DFT results

cleavage of the Ge–H bond in the Ge(SiH3)F2–H cluster model of SiGe by HF2⁻ in aqueous solution, 3 additional explicit water molecules, 1 M etchant, associative mechanism by ωB97M-V/C-PCM//B3LYP-D4 (remark: this method missed its lab check; in ωB97M-V/SMD it lies below a neighboring minimum, so is no barrier from that side) => ΔG(TS2) vs. separated reactants (Ge–F formation, 2 H transfers, 25 °C) 57.4 kJ mol⁻¹
the aqueous cleavage of the Al-As bond of AlCl2(H2O)-AsH2 (a cluster model of AlAs) by acid hydrolysis with H3O⁺, 3 further explicit waters, etchant at 1 mol/L, hydrolysis by r2SCAN-D4/SMD//B3LYP-D4 (remark: this method missed its lab check; in ωB97M-V/SMD it lies below a neighboring minimum, so is no barrier from that side; includes the metal's uptake of water; the metal may hold too few waters) => Gibbs free energy of TS2 (Al–As bond cleavage) relative to the separated reactants at 25 °C -60.2 kJ mol⁻¹
aqueous cleavage of the Si-O bond of Si(OH)-O at a corner of the prism Si6O9, on the edge between its two triangles, whose other corners bear H (a cluster model of SiO2) by water, associative mechanism, in pure water, 3 extra water molecules treated explicitly by ωB97M-V/C-PCM//B3LYP-D4 (remark: this method missed its lab check; in ωB97M-V/SMD it lies below a neighboring minimum, so is no barrier from that side) => free energy of the second transition state (2 hydrogen transfers) with respect to the isolated reactants at 25 °C 87.5 kJ mol⁻¹
oxidation of the Si–Ge linkage in the SiGe model compound Si(OH)3–GeH3 with AcOOH in H2O, 3 additional explicit water molecules, 1 M etchant, stepwise oxidation by ωB97M-V/C-PCM//B3LYP-D4 (remark: this method missed its lab check; in ωB97M-V/SMD it lies below a neighboring minimum, so is no barrier from that side) => relative Gibbs energy of TS2 (hydrogen transfer, 25 °C, separated reactants as zero) 64.3 kJ mol⁻¹
neutral Si–O bond hydrolysis in SiF3–OSiF3 (SiO2 cluster model) in water, associative mechanism, in pure water, 3 extra water molecules treated explicitly by ωB97M-V/C-PCM//B3LYP-D4 (remark: this method missed its lab check; in ωB97M-V/SMD it lies below a neighboring minimum, so is no barrier from that side) => relative Gibbs energy of TS2 (hydrogen transfer, 25 °C, separated reactants as zero) 2.3 kJ mol⁻¹
the aqueous oxidation of the Ge-H bond of GeH(SiH3)F-H (a cluster model of SiGe) by peracetic acid, 3 further explicit waters, etchant at 1 mol/L, multistep oxidation by ωB97M-V/SMD//B3LYP-D4 (remark: this method missed its lab check; probably too high, as this functional overestimates saddles with a long O-O bond) => Gibbs energy of the second transition state relative to the separated reactants (Ge-O forms, H-O forms, Ge-H breaks and O-O breaks, 25 °C) 130.1 kJ/mol
the aqueous oxidation of the Si-H bond of SiHF2-H by HO2⁻, 3 further explicit waters, etchant at 1 mol/L, multistep oxidation by ωB97M-V/SMD//B3LYP-D4 (remark: this method missed its lab check; in ωB97M-V/SMD it lies below a neighboring minimum, so is no barrier from that side) => free energy of the second transition state (2 hydrogen transfers) with respect to the isolated reactants at 25 °C 4.5 kJ mol⁻¹
the aqueous cleavage of the Si-Si bond of SiH3-SiH3 (a cluster model of silicon) by HO2⁻ (keeping its O-O bond), 3 further explicit waters, etchant at 1 mol/L, associative path by ωB97M-V/SMD//B3LYP-D4 (remark: this method missed its lab check; no saddle was found, so a constrained structure stands in for it) => Gibbs energy change from the separated reactants to transition state 2 (Si–Si bond scission) at 25 °C 50.3 kJ mol⁻¹
cleavage of the Si–Ge bond by aqueous OH⁻ in the Si(GeH3)3-GeH3 cluster model of SiGe, 3 additional explicit water molecules, 1 M etchant, associative mechanism by ωB97M-V/C-PCM//B3LYP-D4 (remark: this method missed its lab check; no saddle was found, so a constrained structure stands in for it) => Gibbs free energy of TS2 (Si–Ge bond cleavage) relative to the separated reactants at 25 °C 58.2 kJ mol⁻¹
aqueous cleavage of the Si-N bond of Si(NH2)3-NH2 (a cluster model of silicon nitride) by HO2⁻ (keeping its O-O bond), 3 additional explicit water molecules, 1 M etchant, associative mechanism by ωB97M-V/C-PCM//B3LYP-D4 (remark: this method missed its lab check; in ωB97M-V/SMD it lies below a neighboring minimum, so is no barrier from that side) => relative Gibbs energy of TS2 (hydrogen transfer, 25 °C, separated reactants as zero) 44.5 kJ mol⁻¹
the aqueous cleavage of the In-P bond of In(OH)2(H2O)-PH2 (a cluster model of InP) by water, 4 further explicit waters, in pure water, hydrolysis by LC-ωPBE-D3(BJ)/SMD//B3LYP-D4 (remark: this method missed its lab check; no saddle was found, so a constrained structure stands in for it; includes the metal's uptake of water; the metal may hold too few waters) => Gibbs free energy of TS2 (In–P bond cleavage) relative to the separated reactants at 25 °C 103.6 kJ mol⁻¹
cleavage of the Mo–O bond by NH3 in water for the MoO2(OH)-OMoO2OH cluster model of MoO3, 3 extra explicit H2O, [etchant] = 1 M, incoming ligand coordinates to the metal first by LC-ωPBE-D3(BJ)/SMD//B3LYP-D4 (remark: this method missed its lab check; the vibrations don't confirm a saddle; includes the metal's uptake of water; the metal may hold too few waters; forms with a further bridge, which can be much lower, were left out) => Gibbs free energy of TS2 (Mo–O bond cleavage) relative to the separated reactants at 25 °C 7.4 kJ mol⁻¹
aqueous-phase reaction of H3PO4 with the cyclic silicon nitride cluster Si(NH2)2NH(SiH2NH) that breaks the Si–N bond of Si(NH2)2-NH, 3 additional explicit water molecules, 1 M etchant, associative mechanism by LC-ωPBE-D3(BJ)/SMD//B3LYP-D4 (remark: this method missed its lab check; in ωB97M-V/SMD it lies below a neighboring minimum, so is no barrier from that side) => free energy of the second transition state (2 hydrogen transfers) with respect to the isolated reactants at 25 °C -45.3 kJ mol⁻¹
acid hydrolysis of the Si–N bond in the silicon nitride cluster model Si(NH2)(OH)2-N(SiH3)2 by H3O⁺ in aqueous solution, 3 additional explicit water molecules, 1 M etchant, associative mechanism by ωB97M-V/C-PCM//B3LYP-D4 (remark: this method missed its lab check; in ωB97M-V/SMD it lies below a neighboring minimum, so is no barrier from that side) => relative Gibbs energy of TS2 (hydrogen transfer, 25 °C, separated reactants as zero) 6.7 kJ mol⁻¹
the aqueous cleavage of the Si-H bond of SiH(SiH3)2-H (a cluster model of silicon) by OH⁻, 2 further explicit waters, etchant at 1 mol/L, associative path by PBE0-D3(BJ)/SMD//B3LYP-D4 (remark: this method missed its lab check; no saddle was found, so a constrained structure stands in for it) => Gibbs free energy of TS2 (Si–H bond cleavage) relative to the separated reactants at 25 °C 64.5 kJ mol⁻¹
aqueous cleavage of the Si-Si bond of Si(OH)-Si at a corner of a ten-atom cage cut from silicon and capped with H, as on a (111) face (a cluster model of silicon) by HF, 3 additional explicit water molecules, 1 M etchant, associative mechanism by LC-ωPBE-D3(BJ)/SMD//B3LYP-D4 (remark: this method missed its lab check; no saddle was found, so a constrained structure stands in for it) => Gibbs energy change from the separated reactants to transition state 2 (Si–Si bond scission) at 25 °C 109.0 kJ mol⁻¹
the aqueous cleavage of the Si-N bond of Si(NH2)2F-NHSiH3 (a cluster model of silicon nitride) by water (helped by acetic acid), 3 further explicit waters, etchant at 1 mol/L, associative path by r2SCAN-D4/SMD//B3LYP-D4 (remark: this method missed its lab check; in ωB97M-V/SMD it lies below a neighboring minimum, so is no barrier from that side) => relative Gibbs energy of TS2 (hydrogen transfer, 25 °C, separated reactants as zero) -15.1 kJ mol⁻¹
the aqueous cleavage of the Si-O bond of SiF3-OSi(OH)3 (a cluster model of SiO2) by water (helped by H2PO4⁻), 3 further explicit waters, etchant at 1 mol/L, associative path by PBE0-D3(BJ)/SMD//B3LYP-D4 (remark: this method missed its lab check; in ωB97M-V/SMD it lies below a neighboring minimum, so is no barrier from that side) => relative Gibbs energy of TS2 (hydrogen transfer, 25 °C, separated reactants as zero) -16.5 kJ mol⁻¹, free energy of the H-transfer transition state TS3 relative to the isolated reactants at 25 °C 12.6 kJ mol⁻¹
the aqueous cleavage of the Si-O bond of Si(CH3)(OH)2-OH (a cluster model of a low-k organosilicate) by H3PO4, 3 further explicit waters, etchant at 1 mol/L, associative path by LC-ωPBE-D3(BJ)/SMD//B3LYP-D4 (remark: this method missed its lab check; in ωB97M-V/SMD it lies below a neighboring minimum, so is no barrier from that side) => Gibbs free energy of TS2 (Si–O bond cleavage) relative to the separated reactants at 25 °C 61.0 kJ mol⁻¹
aqueous cleavage of the Si-O bond of Si(OH)2-O in the ring Si(OH)2O(Si(OH)2O)3 (a cluster model of SiO2) by water, associative mechanism, in pure water, 3 extra water molecules treated explicitly by PBE0-D3(BJ)/SMD//B3LYP-D4 (remark: this method missed its lab check; in ωB97M-V/SMD it lies below a neighboring minimum, so is no barrier from that side) => relative Gibbs energy of TS2 (hydrogen transfer, 25 °C, separated reactants as zero) 62.7 kJ mol⁻¹, free energy of the Si–O bond-breaking transition state TS4 relative to the isolated reactants at 25 °C 61.7 kJ mol⁻¹
aqueous cleavage of the Zn-O bond of Zn(OH)(H2O)2-OIn(OH)2(H2O) (a cluster model of an oxide of In, Ga, Zn or Sn, such as IGZO or ITO) by oxalic acid, 3 extra explicit H2O, [etchant] = 1 M, incoming ligand coordinates to the metal first by ωB97M-V/SMD//B3LYP-D4 (remark: this method missed its lab check; the vibrations don't confirm a saddle; includes the metal's uptake of water; the metal may hold too few waters; forms with a further bridge, which can be much lower, were left out) => Gibbs free energy change ΔG on going from the separated reactants to the second TS (Zn–O bond formation) at 25 °C -68.2 kJ mol⁻¹
the aqueous oxidation of the Si-Si bond of SiF-Si at a corner of a ten-atom cage cut from silicon and capped with H, as on a (111) face (a cluster model of silicon) by HO2⁻, 3 further explicit waters, etchant at 1 mol/L, multistep oxidation by ωB97M-V/C-PCM//B3LYP-D4 (remark: this method missed its lab check; no saddle was found, so a constrained structure stands in for it) => Gibbs energy change from the separated reactants to transition state 2 (Si–Si bond scission) at 25 °C 4.4 kJ mol⁻¹
HF2⁻-mediated Si–O bond breaking with NH4⁺ participation in the SiO2 model compound Si(OH)3-OSiH3 in water, 3 additional explicit water molecules, 1 M preassociated etchant, associative pathway by ωB97M-V/C-PCM//B3LYP-D4 (remark: this method missed its lab check; in ωB97M-V/SMD it lies below a neighboring minimum, so is no barrier from that side) => relative Gibbs energy of TS2 (hydrogen transfer, 25 °C, separated reactants as zero) 32.1 kJ mol⁻¹
acidic Si–C hydrolysis (cluster: Si(OSiH3)(OH)2-CH3, model for: low-k SiCOH, etchant: aq. H3O⁺), explicit solvation by 3 extra waters, 1 molar etchant, dissociative channel by ωB97M-V/SMD//B3LYP-D4 (remark: this method missed its lab check; no saddle was found, so a constrained structure stands in for it; in ωB97M-V/SMD it lies below a neighboring minimum, so is no barrier from that side; probably too high, as the hydronium must stay beside the bond) => ΔG‡ of TS2 (Si–O bond making with H transfer, 25 °C) measured from the separated reactants 155.6 kJ mol⁻¹